DFT (r2SCAN) predicts that Cd₄MgS₅ (space group #160) ((112̄0) in-plane biaxial strain of -1.2%) has a calculated smallest direct gap of 1.797 eV.
hybrid DFT (HSE06) predicts that Ag₂F₃Rb (space group #71) has a calculated smallest direct gap of 3.248 eV.
DFT (r2SCAN) predicts that I₄Li₂Sr (space group #12) has a calculated smallest direct gap of 4.734 eV.
RS-DDH predicts that AlN₂Sc (space group #12) ((100) in-plane biaxial strain of +3%) has a calculated smallest direct gap of 2.418 eV.
DFT (PBEsol) gives pyrite-type RuTe₂ (remark: doubtful: the gap is so narrow that the bands may be crossed or inverted) a calculated smallest direct gap of 0.389 eV.
WC gives AlReSi (space group #107) a calculated smallest direct gap of 0.946 eV.
hybrid DFT (HSE06) predicts that CaO₅Ti₂ (space group #5) has a calculated smallest direct gap of 4.430 eV.
rVV10 gives C₂Cl₄S₂ (space group #14) a calculated smallest direct gap of 2.730 eV.
hybrid DFT (HSE06) gives BrLaO₂Pb (space group #107) a calculated smallest direct gap of 4.191 eV.
HISS predicts that InB3As4 (space group Cm) has a calculated smallest direct gap of 1.132 eV.
rev-vdW-DF2 gives AsH (space group #40) (remark: doubtful: it relaxed to a cell whose proportions differ from the given one's by over 8%) a calculated smallest direct gap of 0.020 eV.
evGW@r2SCAN predicts that In₄NP₃ (space group #115) has a calculated smallest direct gap of 0.396 eV.
hybrid DFT (HSE06) gives HfSSe (space group #12) (same cell size and shape as PtSSe) a calculated smallest direct gap of 1.056 eV.
LAK gives MgCd3SeTe3 (space group P3m1) (+1.5% uniaxial strain along [11-20]) a calculated smallest direct gap of 1.038 eV.
hybrid DFT (HSE06) predicts that GeS2 (space group Pna21) (on the lattice of SiS2) has a calculated smallest direct gap of 3.508 eV.
r2SCAN+rVV10 predicts that Ba2SnO4 (space group Pbam) has a calculated smallest direct gap of 3.044 eV.
MN12-SX predicts that Sr2Ge (space group Fm-3m) (-0.5% uniaxial strain along [111]) has a calculated smallest direct gap of 0.848 eV.
DFT (LDA) gives GeSi₆Sn (space group #111) ((001) plane strained biaxially by +2.4%, remaining dimensions unchanged) a calculated smallest direct gap of 0.178 eV.
sX-LDA gives MoN2 (space group Fd-3m) a calculated smallest direct gap of 0.488 eV.
DD-RSH-CAM predicts that AsGa₆P₅ (space group #25) has a calculated smallest direct gap of 2.132 eV.
DD-PBE0 gives CNRb (space group #59) (same cell size and shape as KCN) a calculated smallest direct gap of 9.706 eV.
hybrid DFT (HSE06) gives Al₂GaN₄Sc (space group #6) ((100) plane strained biaxially by -1.5%, remaining dimensions unchanged) a calculated smallest direct gap of 4.710 eV.
HSEsol+SOC gives PtS₆SnTi (space group #146) ((0001) in-plane biaxial strain of -2.4%) a calculated smallest direct gap of 1.903 eV.
r2SCAN+D4 gives CdSSe₅Zn₅ (space group #6) a calculated smallest direct gap of 1.696 eV.